DFT results

Formula; Symmetry; Case; Method; Remark; E_form [eV]
SrNi2Al9; P6/mmm; neutral Ni vacancy, 24-atom cell, from the pure elements; AM05; doubtful: it includes the strain energy of another functional's geometry; 1.9
ordered MoS0.5Se0.5Te; -; neutral vacant Te site (site 2 of 2) in a sheet, 36-atom cell, μ_i = μ_i(pure element); DFT-PBEsol; -; 2.2
rhombohedral ordered In0.2Al0.8As0.2Sb0.8; R3m; neutral antisite Al on the As sublattice, 70-atom cell, μ_i = μ_i(pure element); r2SCAN+D3(BJ); doubtful: it includes the strain energy of another functional's geometry; 2.8
tetragonal Mg4Co; I4/m; neutral vacant Co site, cobalt-rich, 60 atoms/cell; DFT-r2SCAN; doubtful: the cells may be in different spin or electronic states, so their differences needn't come from the stated change; -1.3
trigonal Ti2Sn3S6Se4; P3m1; neutral antisite Se on the S sublattice (site 4 of 6), 45-atom cell, μ_i = μ_i(pure element); HSE06+D3(BJ); doubtful: it includes the strain energy of another functional's geometry; 0.3
cubic ZrVMn4; F-43m; neutral vacant Zr site, 24-atom cell, μ_i = μ_i(pure element); PET-OMat-S (machine-learned potential); -; 3.4
cubic Laves phase ScAl2; -; neutral vacant Al site, scandium-rich, 24 atoms/cell; MACE-MPA-0 (machine-learned potential); -; 0.8
HfSn3S4Se4; P3m1; neutral Se vacancy (site 1 of 4), 36-atom cell, from the pure elements; rev-vdW-DF2; -; 1.1